r2SCAN gives monoclinic SnPbGe3Si (space group Cm, #8) a volume of 27.0 Å³/atom.
HSE06 gives cubic K2SCl6 (space group Fm-3m, #225) a volume of 26.6 Å³/atom.